Computed values

| compound | system | functional | remark | C_Q(¹⁷O) [MHz] |
|---|---|---|---|---|
| InGaZnO4 (amorphous, low density, 4.75 g/cm³) | O atom (bonded to 1 In, 1 Ga and 1 Zn; 3.27 Å from the defect) at an O vacancy holding one H (charge -1; as H on metal; the missing O was bonded to 1 Ga and 3 Zn; nearest metals Ga at 1.7 Å, Zn at 1.8 Å, Zn at 2.1 Å, Ga at 3.7 Å and In at 3.7 Å) | LAK on r²SCAN geometries | such values missed their lab check; a learned potential made the glass; it may ionize in a larger cell; metals trap two of the electrons, and in HSE06 such forms are almost never as stable as charge +1 | -3.07 |